Relaxed structures from a DFT study of C on Si's site next to interstitial F in SiO2 (P3221)

They can include metastable forms and reference structures, such as a clean host or a free molecule. Learned potentials proposed many of the starting structures, and made any amorphous part.

A periodic cell (CFO96Si47, charge -3), relaxed in HSE06:
145
Lattice="-12.2981 4.2602 0 -2.4596 -12.7805 0 7.3788 4.2602 10.8321" pbc="T T T"
Si -6.104 -2.002 0.03
Si -13.404 -6.284 0.063
Si -1.124 -1.995 0.058
Si -8.629 2.321 0.189
O -4.619 -10.405 0.546
O -11.948 -5.971 0.627
O -6.953 -6.014 0.572
O -2.119 -5.954 0.589
O -9.53 -1.743 0.647
O -4.649 -1.755 0.666
O -12.008 2.546 0.732
O -7.103 2.504 0.704
O -9.433 -6.552 1.115
O -12.001 -2.5 1.142
O -4.641 1.697 1.125
O -2.146 -11.008 1.204
O -4.543 -6.769 1.165
O -7.093 -2.483 1.215
O -2.184 -2.466 1.192
O -9.624 1.837 1.331
Si -3.626 -10.784 1.775
Si -10.951 -6.694 1.758
Si -6.014 -6.519 1.774
Si -1.166 -6.526 1.769
Si -8.564 -2.248 1.83
Si -3.628 -2.21 1.827
Si -6.072 1.99 1.811
Si -11.111 1.999 2.036
O -11.324 -8.13 2.12
O -11.638 0.405 2.212
O -1.773 -7.91 2.295
O -6.549 -7.89 2.424
O -9.126 -3.624 2.42
O -1.722 0.636 2.422
O -4.13 -3.594 2.488
O -6.586 0.611 2.477
O -3.673 -9.555 2.821
O -5.974 -5.389 2.927
O -10.9 -5.53 2.958
O -1.122 -5.517 3.014
O -8.486 -1.128 2.991
O -3.595 -1.069 2.966
O -5.899 3.081 2.98
O 0.989 -1.598 3.407
Si -2.654 -8.509 3.513
Si -0.131 -4.327 3.526
Si -7.475 -8.515 3.593
Si -10.029 -4.346 3.561
Si -5.071 -4.249 3.614
Si -7.545 0.015 3.624
Si -2.576 0.008 3.623
O -8.398 -7.371 4.224
O -3.582 -7.359 4.189
O -1.114 -3.286 4.272
O -10.955 -3.22 4.26
O -6.022 -3.123 4.259
O -8.448 1.177 4.266
O -3.45 1.161 4.339
F -0.103 1.566 4.53
O -1.638 -9.045 4.625
O 0.835 -4.953 4.676
O -8.984 -4.866 4.682
O -1.702 -0.728 4.734
O 2.056 0.961 4.717
O -4.17 -4.886 4.785
O -6.625 -0.631 4.787
O -4.1 3.66 4.777
O -8.721 3.752 4.897
Si -1.12 -2.088 5.341
C 3.09 0.622 5.337
Si -3.645 -6.287 5.387
Si 1.267 -6.33 5.381
Si -8.522 -6.241 5.372
Si -6.1 -2.011 5.426
Si -8.464 2.263 5.446
Si 1.134 2.296 5.384
Si -3.542 2.313 5.457
O -2.204 -6.053 6.046
O -7.068 -5.991 6.031
O -9.587 -1.82 6.065
O -4.654 -1.767 6.082
O -6.991 2.313 6.087
O -2.133 2.68 6.124
O 0.236 -1.821 6.152
O 2.524 2.866 6.174
O -2.188 -2.567 6.491
O -7.084 6.084 6.501
O -4.648 -6.784 6.552
O 0.241 -6.759 6.554
O -7.113 -2.522 6.565
O 2.769 -2.409 6.573
O -4.521 1.791 6.638
O 0.347 2.003 6.82
Si 3.611 1.908 6.922
Si -6.093 -6.497 7.207
Si -1.202 -6.514 7.22
Si -8.566 -2.281 7.224
Si -3.592 -2.279 7.194
Si 1.311 -2.253 7.242
Si -5.987 1.952 7.275
Si -1.159 2.142 7.297
O -1.731 0.726 7.808
O 3.243 -7.902 7.898
O 0.91 -3.669 7.902
O -4.141 -3.625 7.883
O 3.202 0.635 7.905
O -4.187 4.922 7.858
O -1.794 -7.798 7.979
O -6.456 0.573 7.958
O 3.88 2.99 8.246
O 3.852 -5.364 8.326
O -1.089 -5.326 8.303
O -3.461 -1.15 8.339
O -6.002 -5.374 8.355
O 1.356 -1.145 8.412
O -6.005 3.124 8.381
O -1.213 3.207 8.516
Si 2.266 -8.665 8.952
Si -0.098 -4.278 9.005
Si -7.487 -0.03 9.048
Si -2.549 0.006 8.985
Si 2.286 0.018 9.041
Si -5.064 4.259 9.04
Si -5.067 -4.257 9.05
Si -0.237 4.324 9.148
O 1.311 -7.529 9.633
O -6.004 -3.126 9.702
O -0.99 -3.119 9.663
O 3.887 -3.112 9.652
O -3.508 1.059 9.729
O 1.328 1.107 9.744
O -5.968 5.347 9.777
O -1.158 5.399 9.887
O -1.484 -0.587 10.032
O 0.784 -5.001 10.139
O -4.075 3.576 10.101
O 5.682 3.573 10.145
O -4.132 -4.9 10.17
O -6.624 -0.671 10.23
O 3.224 -0.628 10.192
O 0.758 3.636 10.222
Si 1.291 -6.395 10.774
Si 3.802 -1.988 10.809
Si -1.056 -1.949 10.78
Si -3.595 2.235 10.83

A periodic cell (CFO96Si47, charge -2, net moment 1 μB), relaxed in HSE06:
145
Lattice="-12.2981 4.2602 0 -2.4596 -12.7805 0 7.3788 4.2602 10.8321" pbc="T T T"
Si -13.434 -6.22 0.013
Si -6.1 -2.04 0.049
Si -8.572 2.362 0.132
Si -1.095 -1.91 0.154
O -11.988 -5.792 0.548
O -4.621 -10.358 0.602
O -7.013 -6.011 0.577
O -2.141 -6.042 0.575
O -9.522 -1.816 0.632
O -4.646 -1.779 0.683
O -7.068 2.588 0.671
O -12.028 2.723 0.931
O -9.51 -6.616 1.062
O -4.651 1.717 1.135
O -2.146 -10.967 1.177
O -4.587 -6.784 1.15
O -7.089 -2.597 1.201
O -11.99 -2.502 1.15
O -2.165 -2.426 1.247
O -9.561 1.948 1.328
Si -11.056 -6.649 1.634
Si -3.611 -10.767 1.801
O -11.606 -8.074 1.801
Si -6.058 -6.536 1.757
Si -1.152 -6.498 1.77
Si -8.564 -2.359 1.809
Si -6.092 2.004 1.803
Si -3.632 -2.199 1.861
Si -10.956 2.246 2.07
O -6.614 -7.901 2.4
O -9.154 -3.72 2.414
O -6.694 0.633 2.404
O -1.714 0.644 2.448
O -1.692 -7.824 2.465
O -4.117 -3.59 2.51
O 0.832 -3.482 2.576
O -3.606 -9.54 2.837
O -1.064 -5.305 2.843
O -10.951 -5.606 2.924
O -5.974 -5.419 2.915
O -8.465 -1.238 2.964
O -3.616 -1.036 2.974
O -5.924 3.051 3.01
O 1.364 -1.095 3.407
Si -10.101 -4.412 3.543
Si -2.52 -8.623 3.605
Si -7.509 -8.52 3.594
Si -5.026 -4.328 3.613
Si -0.127 -4.248 3.61
Si -7.518 -0.094 3.581
Si -2.606 0.042 3.648
C 2.257 -0.221 4.027
O -8.464 -7.399 4.221
O -11.029 -3.255 4.2
O -1.113 -3.202 4.322
O -8.857 3.434 4.345
O -3.423 -7.567 4.44
O -5.972 -3.272 4.36
O -8.438 0.903 4.418
O -3.475 1.199 4.353
O -1.456 -9.369 4.529
F -0.242 1.437 4.526
O -6.465 -0.727 4.616
O -4.058 -5.025 4.684
O 0.74 -5.011 4.738
O -9.113 -4.92 4.724
O -1.775 -0.731 4.781
O -4.086 3.711 4.763
O 1.773 0.42 5.083
Si -8.512 2.222 5.339
Si 1.221 -6.412 5.371
Si -8.608 -6.293 5.382
Si -6.047 -2.053 5.404
Si -1.208 -2.063 5.449
Si 1.127 1.959 5.362
Si -3.599 -6.353 5.464
Si -3.578 2.357 5.47
O -9.615 -1.918 6.01
O -7.092 2.537 6.044
O -7.161 -6.029 6.054
O 0.203 -1.805 6.148
O -4.621 -1.746 6.072
O 2.619 2.491 6.064
O -2.196 -6.022 6.168
O -2.175 2.68 6.171
O -7.106 -2.452 6.548
O 2.728 -2.359 6.509
O -7.166 5.986 6.516
O 0.229 -6.879 6.56
O -4.688 -6.725 6.592
O -2.206 -2.59 6.599
O -4.631 1.889 6.608
O 0.328 1.957 6.816
Si 3.662 2.015 7.149
Si -6.15 -6.486 7.219
Si -8.571 -2.261 7.183
Si -3.641 -2.281 7.233
Si 1.304 -2.224 7.229
Si -6.098 2.096 7.234
Si -1.172 -6.555 7.288
Si -1.174 2.109 7.304
O -4.239 -3.642 7.825
O -1.768 0.687 7.794
O -8.995 -3.616 7.932
O 0.913 -3.644 7.892
O 3.252 0.642 7.907
O -6.592 0.699 7.87
O -4.183 4.918 7.888
O -1.779 -7.844 8.028
O 3.775 -5.306 8.242
O 3.874 3.123 8.329
O -6.111 -5.359 8.37
O -0.989 -5.388 8.376
O -3.522 -1.173 8.39
O 1.37 -1.126 8.403
O -6.063 3.218 8.406
O -1.197 3.155 8.546
Si 2.323 -8.544 9.029
Si -5.126 -4.259 9.021
Si -0.067 -4.249 9.023
Si -7.566 0.025 8.971
Si -2.593 -0.001 8.987
Si 2.309 0.017 9.036
Si -5.059 4.292 9.084
Si -0.233 4.276 9.187
O 1.348 -7.414 9.649
O -1.008 -3.094 9.618
O 3.793 -3.097 9.618
O -6.011 -3.119 9.712
O -3.557 1.078 9.685
O 1.363 1.13 9.706
O -5.846 5.446 9.876
O -1.147 5.359 9.933
O -4.116 -4.932 10.052
O -6.692 -0.651 10.126
O -1.538 -0.573 10.056
O -4.09 3.583 10.15
O 0.814 -4.897 10.208
O 3.233 -0.613 10.206
O 5.701 3.642 10.219
O 0.75 3.608 10.281
Si 1.294 -6.307 10.823
Si -1.103 -1.954 10.764
Si 3.765 -2.006 10.804
Si -3.598 2.212 10.82

A periodic cell (CFO96Si47, net moment 1 μB), relaxed in HSE06:
145
Lattice="-12.2981 4.2602 0 -2.4596 -12.7805 0 7.3788 4.2602 10.8321" pbc="T T T"
Si -6.103 -10.598 0.039
Si -3.62 -6.26 0.002
Si -6.086 -2.035 0.044
Si -1.084 -1.927 0.096
O -12.018 -5.604 0.467
O -4.63 -10.355 0.63
O -2.139 -6.067 0.59
O -7.035 -5.976 0.59
O -9.523 -1.782 0.613
O -7.044 2.48 0.595
O -4.631 -1.78 0.682
O -11.996 2.667 0.859
O -2.113 -10.886 1.126
O -9.555 -6.544 1.093
O -11.976 -2.517 1.102
O -4.595 -6.754 1.187
O -7.096 -2.518 1.213
O -2.143 -2.48 1.177
O -4.627 1.651 1.202
O -9.513 1.914 1.199
Si -11.059 -6.286 1.562
F -11.752 -7.703 1.671
Si -3.578 -10.752 1.782
Si -6.066 -6.484 1.778
Si -1.119 -6.5 1.761
Si -8.571 -2.27 1.818
Si -3.591 -2.237 1.828
Si -6.089 1.982 1.798
Si -10.908 2.165 1.954
O -6.631 -7.854 2.389
O -1.633 -7.841 2.478
O -9.144 -3.635 2.464
O -4.101 -3.609 2.491
O -6.69 0.649 2.467
O -1.576 0.656 2.493
O -11.405 0.754 2.556
O -1.014 -5.313 2.842
O -3.564 -9.585 2.893
O -11.015 -5.446 2.927
O -6.008 -5.361 2.934
O -5.979 3.123 2.927
O -8.536 -1.131 2.962
O -3.487 -1.095 2.962
O 1.503 -1.042 3.188
Si -2.543 -8.561 3.595
Si -7.519 -8.505 3.561
Si -10.082 -4.302 3.601
Si -5.052 -4.259 3.614
Si -0.106 -4.223 3.598
Si -7.612 0.012 3.619
Si -2.533 0.018 3.629
O -8.744 4.201 3.576
C 2.28 -0.239 3.989
O -8.45 -7.391 4.245
O 1.558 0.911 4.199
O -11.049 -3.196 4.258
O -5.981 -3.131 4.289
O -1.078 -3.131 4.262
O -3.485 1.134 4.293
O -8.545 1.151 4.292
O -3.426 -7.476 4.385
O -1.568 -9.37 4.588
O -4.111 -4.945 4.725
O -4.074 3.67 4.679
O -9.152 -4.932 4.754
O 0.761 -4.93 4.76
O -6.669 -0.628 4.758
O -1.6 -0.63 4.777
O 2.595 -0.834 5.204
Si 1.384 2.074 5.332
Si -8.559 -6.282 5.403
Si -3.594 -6.282 5.449
Si 1.246 -6.318 5.405
Si -6.102 -1.984 5.415
Si -1.148 -2.03 5.436
Si -3.62 2.305 5.392
Si -8.7 2.158 5.535
O -7.109 -5.98 6.04
O -9.563 -1.873 5.979
O -2.168 -5.985 6.131
O -4.659 -1.681 6.057
O 2.767 2.403 6.08
O -7.251 2.624 6.069
O -2.189 2.566 6.08
O 0.274 -1.89 6.167
O 0.275 1.665 6.435
O -2.217 -2.511 6.536
O -4.733 1.891 6.488
O 0.274 -6.76 6.614
O -4.644 -6.715 6.591
O -7.095 -2.487 6.582
O -7.065 5.966 6.583
O 2.748 -2.756 6.736
Si -1.137 1.975 7.147
Si -6.107 -6.466 7.209
Si -8.569 -2.259 7.185
Si -3.654 -2.24 7.188
Si 3.787 1.956 7.245
Si -6.167 2.136 7.178
Si -1.175 -6.53 7.276
Si 1.289 -2.365 7.323
O -1.711 0.59 7.729
O -4.198 -3.626 7.789
O -6.685 0.744 7.8
O -4.146 4.924 7.843
O -1.704 -7.918 7.891
O 3.259 -7.875 7.908
O 3.26 0.6 7.929
O 0.758 -3.721 7.987
O 3.734 -5.316 8.255
O -6.062 -5.35 8.376
O -3.541 -1.16 8.379
O 1.407 -1.186 8.42
O -1.004 3.027 8.364
O 3.89 3.096 8.381
O -6.05 3.234 8.358
O -1.124 -5.454 8.472
Si -2.585 0.002 8.945
Si -7.637 0.077 8.917
Si -5.065 -4.246 8.996
Si -5.046 4.308 9.028
Si 2.33 -8.53 9.051
Si -0.194 -4.322 9.127
Si 2.308 -0.02 9.07
Si -0.151 4.205 9.053
O 3.739 -3.076 9.633
O -3.502 1.141 9.607
O 1.343 -7.422 9.678
O -5.914 -3.085 9.713
O -1.113 -3.146 9.721
O 1.355 1.109 9.71
O -1.12 5.3 9.737
O -5.855 5.478 9.773
O -6.709 -0.585 10.042
O -4.067 -4.931 10.054
O -1.564 -0.571 10.052
O -4.1 3.616 10.13
O 3.242 -0.596 10.25
O 0.789 3.603 10.216
O 5.733 3.674 10.228
O 0.717 -4.943 10.298
Si -6.078 -1.868 10.753
Si -1.109 -1.93 10.772
Si -3.59 2.241 10.779
Si -1.137 6.512 10.809

A periodic cell (CFO96Si47, charge +1), relaxed in HSE06:
145
Lattice="-12.2981 4.2602 0 -2.4596 -12.7805 0 7.3788 4.2602 10.8321" pbc="T T T"
Si -13.52 -6.291 0.048
Si -11.018 -2.044 0.007
Si -1.109 -1.913 0.113
O -2.177 -6.023 0.633
O -9.564 -1.803 0.649
O -4.637 -1.798 0.598
O -4.644 -10.207 0.65
O -7.138 -6.046 0.669
O -7.101 2.556 0.68
O -12.08 -6.127 0.771
O -11.994 2.644 0.875
O -9.527 1.679 1.044
O -9.586 -6.891 1.106
O -4.647 -6.726 1.143
O -7.097 -2.547 1.121
O -4.635 1.81 1.104
O -2.246 -11.039 1.187
O -12.024 -2.551 1.159
O -2.164 -2.421 1.218
Si -3.693 -10.75 1.831
Si -10.98 -6.597 1.824
Si -6.095 -6.518 1.806
Si -1.173 -6.509 1.796
Si -8.543 -2.316 1.783
Si -3.659 -2.246 1.796
Si -10.882 1.985 1.813
Si -6.065 2.014 1.793
O -11.498 -8.099 2.418
O -6.587 -7.912 2.445
O -9.078 -3.699 2.42
O -4.136 -3.641 2.442
O -6.584 0.613 2.399
O -1.708 -7.856 2.493
O -1.829 0.674 2.462
O 0.868 -3.557 2.568
O -1.053 -5.34 2.898
O -8.435 -1.19 2.939
O -3.696 -1.101 2.931
O -3.579 -9.63 2.985
O -10.856 -5.555 3.03
O -6.016 -5.402 2.966
O -10.383 3.052 3.045
O -5.985 3.102 2.986
C -9.38 3.812 3.276
Si -7.507 -8.523 3.615
Si -2.663 -8.481 3.629
Si -9.965 -4.319 3.613
Si -5.075 -4.261 3.6
Si -0.133 -4.256 3.636
Si -7.491 -0.047 3.556
Si -2.757 0.014 3.608
F 0.305 0.842 4.024
O -8.453 -7.382 4.247
O -10.922 -3.186 4.234
O -6.018 -3.12 4.228
O -8.433 1.101 4.202
O -3.616 -7.359 4.267
O -1.077 -3.13 4.277
O -3.671 1.142 4.299
O -8.707 3.658 4.349
O 1.589 1.201 4.485
O -1.845 -0.669 4.745
O -6.578 -0.624 4.744
O -1.726 -9.078 4.81
O -9.01 -4.883 4.777
O -4.151 -4.862 4.78
O 0.786 -4.939 4.763
O -4.12 3.664 4.789
Si -8.489 2.25 5.307
Si -8.516 -6.273 5.418
Si 1.308 -6.323 5.397
Si -3.64 -6.241 5.43
Si -6.076 -2.01 5.393
Si -1.251 -1.999 5.411
Si -3.655 2.272 5.448
Si 1.304 2.435 5.591
O -2.161 -6.039 6.035
O -4.628 -1.763 6.043
O -7.076 -6.045 6.089
O -9.544 -1.808 6.055
O 0.172 -1.64 6.064
O -2.18 2.447 6.068
O -7.123 2.536 6.075
O 2.774 2.663 6.168
O 2.637 -2.275 6.341
O 0.296 -6.822 6.542
O -7.094 6.012 6.55
O -4.614 -6.726 6.619
O -2.207 -2.557 6.578
O -7.074 -2.5 6.557
O -4.659 1.851 6.636
O 0.293 1.856 6.682
Si 1.235 -2.173 7.141
Si -1.151 -6.545 7.185
Si -8.52 -2.267 7.215
Si -3.654 -2.273 7.218
Si -6.075 -6.521 7.258
Si -1.201 2.018 7.271
Si 3.797 2.039 7.266
Si -6.114 2.079 7.273
O -1.659 -7.937 7.825
O 0.792 -3.596 7.759
O 3.222 0.644 7.822
O -9.007 -3.645 7.889
O -4.198 -3.636 7.872
O -1.665 0.623 7.919
O -6.608 0.692 7.915
O -4.123 4.878 7.908
O -1.046 -5.407 8.324
O -6.032 -5.413 8.431
O 3.859 -5.387 8.354
O -3.564 -1.146 8.365
O 1.381 -1.134 8.354
O -6.076 3.23 8.406
O -1.166 3.168 8.4
O 3.947 3.077 8.481
Si -0.116 -4.243 8.936
Si -5.107 -4.253 9.046
Si -2.633 -0.023 9.038
Si 2.31 0.009 8.996
Si -0.147 4.263 8.996
Si 2.383 -8.505 9.077
Si -7.526 0.002 9.05
Si -5.064 4.296 9.08
O -1.061 -3.122 9.609
O 1.355 1.135 9.628
O -1.012 5.478 9.592
O 1.414 -7.37 9.67
O -6.045 -3.131 9.71
O 3.81 -3.14 9.688
O -3.579 1.111 9.671
O -5.878 5.485 9.799
O 0.824 -4.854 10.093
O 3.252 -0.615 10.145
O -4.15 -4.846 10.208
O -1.747 -0.672 10.22
O -6.596 -0.637 10.212
O -4.154 3.605 10.215
O 0.753 3.624 10.169
O 5.788 3.719 10.263
Si 1.31 -6.218 10.792
Si -1.181 -2.056 10.809
Si 3.746 -1.993 10.819
Si 1.281 2.238 10.8
Si -1.121 6.544 10.776

A periodic cell (CFO96Si47, charge +1), relaxed in HSE06:
145
Lattice="-12.2981 4.2602 0 -2.4596 -12.7805 0 7.3788 4.2602 10.8321" pbc="T T T"
Si -6.083 -2.001 0.022
Si -10.957 -1.938 0.026
Si -8.556 2.297 0.025
O -4.623 -10.348 0.528
O -12.069 2.479 0.474
O -11.994 -5.971 0.631
O -6.999 -5.985 0.596
O -2.136 -5.998 0.627
O -4.627 -1.757 0.66
O -9.516 -1.704 0.696
O -7.104 2.508 0.67
O -2.154 -11.016 1.144
O -9.47 -6.608 1.142
O -4.63 1.763 1.12
O -4.575 -6.776 1.161
O -11.973 -2.484 1.152
O -7.076 -2.501 1.192
O -2.173 -2.501 1.152
O -9.608 1.989 1.235
Si -3.639 -10.774 1.725
Si -10.93 -6.398 1.745
Si -11.123 2.133 1.702
Si -6.039 -6.518 1.78
Si -1.128 -6.473 1.788
Si -3.623 -2.26 1.816
Si -8.521 -2.233 1.848
Si -6.067 2.009 1.799
F -11.378 -7.805 2.31
O -6.586 -7.895 2.411
O -1.688 0.649 2.423
O -1.65 -7.833 2.467
O -9.066 -3.602 2.493
O -4.128 -3.641 2.46
O -6.581 0.632 2.452
O 0.758 -3.371 2.596
O 0.884 -0.704 2.649
O -3.593 -9.598 2.827
O -5.991 -5.41 2.949
O -1.028 -5.307 2.897
O -10.929 -5.372 2.974
O -8.439 -1.114 3.009
O -3.521 -1.145 2.977
O -5.98 3.123 2.958
Si -2.589 -8.569 3.542
Si -7.502 -8.511 3.586
Si -5.041 -4.296 3.615
Si -9.991 -4.241 3.648
C 1.532 -0.247 3.639
Si -7.458 -0.008 3.638
Si -2.589 0.008 3.596
Si -0.16 -4.196 3.654
O -9.804 3.217 3.966
O -8.439 -7.371 4.226
O 1.232 0.829 4.197
O -5.952 -3.175 4.318
O -10.942 -3.128 4.311
O -3.516 1.14 4.257
O -3.465 -7.512 4.365
O -1.15 -3.151 4.365
O -8.336 1.131 4.374
O -1.61 -9.404 4.533
O -4.089 -4.973 4.721
O -1.605 -0.604 4.729
O -9.062 -4.891 4.792
O 0.808 -4.864 4.751
O -6.498 -0.649 4.751
O -4.119 3.645 4.754
O -8.932 3.664 4.969
Si 1.307 2.099 5.349
Si -8.514 -6.275 5.404
Si -3.584 -6.316 5.437
Si 1.307 -6.234 5.438
Si -6.024 -2.022 5.439
Si -3.576 2.277 5.397
Si -1.144 -1.967 5.458
Si -8.414 2.167 5.583
O 2.787 2.263 5.894
O 0.363 -1.748 6.017
O -2.109 2.545 6.011
O -7.064 -6.038 6.055
O -2.14 -6.019 6.074
O -9.524 -1.727 6.053
O -4.578 -1.742 6.087
O -7.002 2.536 6.205
O 0.301 1.692 6.515
O -4.604 -6.769 6.6
O 0.308 -6.699 6.619
O -7.062 -2.476 6.586
O -4.536 1.756 6.585
O -7.054 5.974 6.56
O 2.791 -2.552 6.654
O -2.106 -2.366 6.676
Si -6.062 -6.509 7.226
Si 1.313 -2.253 7.234
Si -8.524 -2.235 7.213
Si 3.772 1.95 7.152
Si -1.143 2.02 7.187
Si -1.154 -6.477 7.261
Si -3.591 -2.193 7.275
Si -5.956 1.96 7.299
O 3.234 -7.871 7.846
O -1.694 0.649 7.811
O -1.686 -7.839 7.931
O -4.092 -3.595 7.876
O 0.754 -3.62 7.853
O -6.526 0.572 7.871
O 3.263 0.62 7.893
O -4.124 4.907 7.907
O 3.748 3.187 8.183
O -1.03 3.128 8.347
O -5.987 -5.358 8.353
O 3.842 -5.378 8.374
O -1.127 -5.344 8.403
O -3.56 -1.078 8.443
O 1.374 -1.115 8.37
O -5.868 3.026 8.49
Si 2.221 -8.505 8.925
Si -5.046 -4.231 9.005
Si -0.167 -4.221 9.032
Si -7.51 0.007 9.023
Si 2.311 0.01 9.046
Si -2.587 0.068 9.022
Si -5.034 4.266 9.069
Si -0.159 4.278 9.068
O 1.284 -7.375 9.586
O 3.871 -3.083 9.636
O -6.095 5.343 9.622
O -5.979 -3.099 9.667
O -1.074 -3.057 9.668
O -3.482 1.241 9.666
O 1.374 1.151 9.682
O -1.139 5.357 9.773
O -1.599 -0.528 10.149
O 5.548 3.582 10.096
O -4.107 -4.864 10.152
O 0.773 -4.863 10.172
O -6.607 -0.602 10.208
O 3.234 -0.616 10.204
O 0.772 3.638 10.216
O -4.094 3.738 10.275
Si 6.111 2.23 10.742
Si 1.271 -6.274 10.767
Si -6.07 -1.983 10.822
Si 3.788 -1.993 10.824
Si -1.084 -1.909 10.795

A periodic cell (CFO96Si47, charge -3), relaxed in HSE06:
145
Lattice="-12.2981 4.2602 0 -2.4596 -12.7805 0 7.3788 4.2602 10.8321" pbc="T T T"
Si -3.603 -6.285 0.012
Si -13.416 -6.246 0.008
Si -6.081 -10.508 0.084
Si -6.079 -1.983 0.059
Si -1.078 -1.964 0.071
Si -8.629 2.267 0.085
O -2.136 -6.087 0.635
O -11.962 -5.972 0.591
O -6.973 -5.901 0.574
O -9.56 -1.836 0.579
O -7.108 2.453 0.606
O -4.643 -1.716 0.734
O -4.664 -10.246 0.785
O -11.995 2.596 0.793
O -2.197 -10.908 1.125
O -9.445 -6.5 1.062
O -12.006 -2.617 1.078
O -2.177 -2.49 1.133
O -4.603 -6.736 1.199
O -7.106 -2.449 1.215
O -4.655 1.717 1.186
O -9.612 1.787 1.239
Si -10.954 -6.686 1.719
Si -1.142 -6.651 1.779
Si -6.078 -6.449 1.785
Si -8.595 -2.243 1.802
Si -3.588 -2.237 1.838
Si -6.125 1.997 1.782
Si -3.585 -10.746 1.888
Si -11.054 1.959 2.024
O -11.287 -8.133 2.077
O -11.641 0.385 2.135
O -1.682 -8.029 2.393
O -6.684 -7.797 2.42
O -6.613 0.607 2.439
O -9.075 -3.616 2.476
O -4.103 -3.629 2.465
O -1.625 0.625 2.49
O -10.904 -5.514 2.917
O -8.59 -1.052 2.898
O -6.018 3.122 2.925
O -1.066 -5.597 2.981
O -6.021 -5.332 2.95
O -3.478 -1.14 3.013
O -3.54 -9.667 3.083
Si -0.137 -4.348 3.448
O 1.154 -1.701 3.438
Si -7.571 -8.508 3.566
Si -10.037 -4.353 3.561
Si -5.052 -4.233 3.616
Si -7.642 0.075 3.557
Si -2.489 -8.588 3.692
Si -2.486 -0.044 3.67
F 1.161 1.59 3.72
O -1.179 -3.296 4.086
O -8.468 1.323 4.131
O -10.96 -3.206 4.228
O -8.5 -7.444 4.324
O -3.411 -7.389 4.298
O -5.928 -3.044 4.255
O -3.414 1.069 4.382
O 0.825 -4.922 4.625
O -4.108 3.611 4.639
O -9.064 -4.918 4.735
O -1.52 -9.134 4.828
O -4.169 -4.922 4.762
O -1.541 -0.749 4.761
O -6.799 -0.609 4.755
O -9.124 3.881 5.048
Si 1.256 -6.296 5.331
Si -1.258 -2.251 5.307
Si 1.448 2.048 5.252
Si -8.562 -6.274 5.427
Si -3.596 -6.27 5.429
Si -6.193 -1.947 5.405
Si -8.618 2.337 5.372
Si -3.596 2.298 5.407
C 2.029 0.133 5.484
O -7.08 -6.029 6.018
O -9.612 -1.789 6.033
O -7.129 2.544 5.99
O 2.826 2.581 6.04
O -2.201 2.686 6.09
O -2.208 -5.93 6.153
O -2.568 -2.675 6.16
O -4.864 -1.548 6.203
O 1.277 -0.561 6.172
O -0.095 -2.434 6.364
O 0.27 1.837 6.396
O 0.241 -6.75 6.497
O -7.199 -2.584 6.483
O 2.749 -2.587 6.491
O -4.668 1.862 6.537
O -4.637 -6.767 6.564
O -7.051 6.077 6.66
Si -3.744 -2.251 7.133
Si -1.103 2.106 7.124
Si -6.094 -6.517 7.196
Si -8.605 -2.262 7.189
Si 1.305 -2.175 7.157
Si -6.135 2.083 7.165
Si 3.754 2.067 7.237
Si -1.136 -6.414 7.251
O -1.688 0.727 7.721
O -4.295 -3.59 7.828
O -6.635 0.709 7.836
O -4.15 4.88 7.833
O 3.204 -7.881 7.888
O 3.241 0.698 7.93
O -1.662 -7.723 8.018
O 1.156 -3.584 8.078
O 3.854 -5.383 8.313
O -0.921 -5.241 8.317
O -3.342 -1.202 8.282
O -6.084 3.214 8.321
O -0.977 3.159 8.342
O -6.073 -5.401 8.355
O 3.812 3.164 8.429
O 1.418 -1.165 8.471
Si -2.508 0.022 8.903
Si -5.132 -4.272 9.027
Si 0.034 -4.159 9.04
Si -7.521 0.009 8.99
Si -5.074 4.268 9.008
Si 2.317 -8.507 9.077
Si 2.327 -0.001 9.07
Si -0.148 4.316 9.09
O -0.956 -3.023 9.619
O -3.531 1.059 9.592
O 1.423 -7.348 9.741
O -6.055 -3.165 9.723
O 3.831 -3.166 9.708
O -5.898 5.43 9.739
O 1.409 1.127 9.772
O -1.17 5.328 9.795
O -1.473 -0.494 10.014
O -4.136 -4.948 10.076
O -6.537 -0.638 10.08
O -4.144 3.526 10.083
O 3.312 -0.626 10.198
O 0.802 3.644 10.214
O 5.738 3.642 10.198
O 0.761 -4.872 10.303
Si -1.054 -1.873 10.743
Si -3.631 2.167 10.761
